- MoWS6 [C2/m]: GGA-PBEsol (remark: doubtful: the cell and its end members may not have kept one structure) enthalpy of mixing ΔH_mix from the Imma end members MoS3 and WS3 -1.347 meV/atom